DFT results

At the r2SCAN meta-GGA level, a defect pair of carbon on the oxygen site and nitrogen on the oxygen site in monoclinic ZrO2 (space group P21/c, no. 14) (charge state +3, 3-fold coordinated O site, C1 symmetry) shows a bond length C-N (at the defect) of 1.177 Å and a net spin moment of 0 μB. According to r2SCAN+rVV10, a C atom (in C16H41N4Ta; bonded to N and 3 C) of reacted Ta(NtBu)(NEt2)3 (turned into C16H41N4Ta (with H2 from the slab, on O)) on amorphous Al2O3 surface with OH at an areal density of 7.2 nm⁻² (coverage 0.45 × 10¹⁴ cm⁻²) (remark: one small patch, and a learned potential made the glass; the surface is metastable, as it has a lower form; other products may be lower) has a bond length C-N of 1.44 Å, a shortest bond length C-C of 1.53 Å, a longest bond length C-C of 1.54 Å and a height above the adsorbate-free surface's top heavy atom of 4.2 Å. At the r2SCAN+rVV10 level, a C atom (in C10H24N3W; bonded to N and 3 C; one of 2 alike) of reacted W(NtBu)2(NMe2)2 (split into C10H24N3W (on Mo) and C2H6N (on Mo)) on bare Mo(110) (coverage 0.65 per nm²) (remark: other products may be lower) shows a bond length C-N of 1.51 Å, a shortest bond length C-C of 1.52 Å, a longest bond length C-C of 1.53 Å and a height above the adsorbate-free surface's top heavy atom of 3.1 Å.